When C28H22O2S4 [P21/c, no. 14] (0.5 GPa) is calculated with HLE17, the directionally averaged hole effective mass (harmonic mean) is 1.662 m0.